Simulation summary

crystal; symmetry; system; theory; result
orthorhombic TiGeO4; Cmmm, No. 65; -; DFT-r2SCAN; "mean electronic dielectric constant ε∞ 5.380; direction-averaged n(0) 2.319"
hexagonal YLiSi; P-62m, No. 189; (10-10) surface, 18.0 Å thick film; optB88-vdW; work function 3.15 eV